Computed values

Crystal	Case	Method	Remark	Harmonic free energy of adsorption at 10 Pa (200 °C) [eV]	Harmonic free energy of adsorption at 10 Pa (300 °C) [eV]	Harmonic free energy of adsorption at 10 Pa (400 °C) [eV]
MoOI adsorbed on Si-terminated hexagonal MoSi2(10-11)	-	RPBE//rev-vdW-DF2	the same calculation in rev-vdW-DF2 missed its lab check on binding energies	-2.55	-2.24	-1.94
Hacac adsorbed on Mo(110)	Hacac: acetylacetone (enol)	rev-vdW-DF2	this method missed its lab check on binding energies	-1.08	-0.76	-0.44
cyclo-C(CH$_{2}$CH$_{3}$)CH$_{2}$CH$_{2}$CH$_{2}$CH$_{2}$CH_ads at the Ru(0001) surface	-	optB88-vdW//rev-vdW-DF2	the same calculation in rev-vdW-DF2 missed its lab check on binding energies	-0.15	0.14	0.42